Crystal; Symmetry; Case; Method; Calculated band gap [eV]
Bi4Sc4Se8TeS3; Pm; -; r2SCAN0; 2.1
PbZn4S3Se2; C2/m; -; DFT-HSE06; 0.7
BeZn₃Se₄; No. 215; +3% uniaxial strain along [001]; DFT-HSE06; 2.8
VSn2PtS8; P-3m1; spins alternating (0001) planes; DFT-HSE06; 0.0